DFT results

Task: estimate the DFT (PBE) result for HfGeZr₂S₈ (space group C222).
Answer: computed direct gap Eg,dir 0.591 eV

Task: estimate the GFN1-xTB (tight binding) result for NbWMo₂Se₈ (space group Imm2) (under biaxial strain of +1.5% in the (010) plane).
Answer: density of electronic states g(E) within roughly 0.4 eV on either side of the Fermi level 0.331 states/eV per atom

Q: What does rev-vdW-DF2 give for HfSSe (space group P3m1) (under biaxial strain of +1.5% in the (0001) plane)?
A: The volume is 24.1 Å³ per atom.

Task: estimate the PW91 result for ordered Ta₀.₅Nb₀.₅VO₅ (space group Amm2) (under biaxial strain of +3% in the (001) plane) (remark: doubtful).
Answer: hole effective mass mh* harmonically averaged over directions 2.544 m_0

Q: What does PBE0 give for Bi₂ScAlO₆ (space group P4/mmm) (pressure: 6 GPa)?
A: The computed direct gap Eg,dir is 2.858 eV.

Q: What does DFT (PBEsol) give for SrFe₂HfO₆ (space group P4/mmm)?
A: The density of electronic states g(E) within roughly 0.2 eV on either side of the Fermi level is 0.523 states/eV per atom, the spin polarisation near the Fermi level is -60.46 % and the maximum site-projected spin moment is 2.058 μB.

Q: What does DFT (PBE) give for ordered GaP₀.₂₅As₀.₇₅ (space group Amm2)?
A: The volume is 23.3 Å³ per atom.

Q: What does DFT (PBEsol) give for SMoO₆ (space group P42₁2) (remark: doubtful: it includes the strain energy of another functional's geometry)?
A: The ΔHf is -1.18 eV/atom.

Task: estimate the DFT (PBEsol) result for Hf₂NbN₃ (space group P3̄m1) (+3% strain applied along the [0001] axis).
Answer: density of electronic states g(E) within roughly 0.2 eV on either side of the Fermi level 0.327 states/eV per atom and axial stress under uniaxial loading (tensile positive) 9.683 GPa

Task: estimate the PET-MAD-S 1.6+D3(BJ) (machine-learned potential) result for HfPtSe4 (space group P2/m).
Answer: volume 23.1 Å³ per atom

Task: estimate the DFT (LDA) result for V₈CN (space group P4/mmm).
Answer: density of electronic states g(E) within roughly 0.2 eV on either side of the Fermi level 1.297 states/eV per atom

Q: What does DFT (PBE) give for O3-NaCoO2 (space group R-3m) (at 10 GPa) (remark: doubtful)?
A: The average high-frequency dielectric constant is 7.558 and the direction-averaged n(0) is 2.749.

Task: estimate the DFT (PBEsol) result for TiTaGe2Si2 (space group C2).
Answer: volume 14.9 Å³ per atom

Task: estimate the DFT (r2SCAN) result for a 2D sheet of bismuth telluride.
Answer: VBM depth below vacuum 5.64 eV

Task: estimate the DFT (r2SCAN) result for ordered Mg₀.₂₅Zn₀.₇₅O (space group P3m1) (under biaxial strain of +2% in the (0001) plane).
Answer: out-of-plane strain normal to (0001) -2.346 %

Task: estimate the DFT (PBE) result for MnCoPdNi (space group Pmm2).
Answer: total magnetic moment per atom 1.59 μ_B/atom

Experiment gives Ta (bcc, Im-3m) a density of 16654 kg/m³ (293 K).
Task: estimate the DFT (PBEsol) result for fcc tantalum.
Answer: mass density 16.48 g/cm^3, mean nearest-neighbour distance 2.954 Å, lattice parameter a 4.178 Å and shortest interatomic distance involving Ta 2.954 Å

Task: estimate the DFT (PBEsol) result for GeSi₂N₄ (space group Pm) (pressure: 6 GPa).
Answer: longest Si bond length in the first coordination shell 1.758 Å and volume change -2.530 %

Task: estimate the PET-OMat-S (machine-learned potential) result for wurtzite boron nitride (under biaxial strain of +0.5% in the (101̄0) plane).
Answer: E(ε) − E(0) 0.900 meV per atom and half-trace of the in-plane stress tensor (compression negative) 4.766 GPa

Task: estimate the EAM (force field) result for hexagonal Mg2Ni (space group P6222) (-1% biaxial strain in the (11-20) plane) (remark: doubtful: it relaxed to a cell whose proportions differ from the given one's by over 8%).
Answer: E(ε) − E(0) 0.930 meV per atom and half-trace of the in-plane stress tensor (compression negative) -0.794 GPa

Task: estimate the DFT (PBEsol) result for WMnCo₂P₂ (space group Pmn2₁) (under biaxial strain of +1% in the (100) plane).
Answer: density of electronic states g(E) within roughly 0.4 eV on either side of the Fermi level 0.740 states/eV per atom, spin polarisation near the Fermi level 2.11 %, maximum site-projected spin moment 2.721 μB, E(ε) − E(0) 1.932 meV per atom and half-trace of the in-plane stress tensor (compression negative) 2.784 GPa

Q: What does DFT (PBEsol) give for magnesium titanate (space group P4mm) (remark: doubtful)?
A: The hole effective mass mh* harmonically averaged over directions is 1.387 m_0.

Q: What does DFT (LDA) give for InBNP (space group R3m) (remark: doubtful: it includes the strain energy of another functional's geometry)?
A: The ΔHf is -0.31 eV/atom.

Task: estimate the DFT (PBE) result for orthorhombic La₂TiO₅ (-1% strain applied along the [100] axis).
Answer: electron band mass 2.27 m_0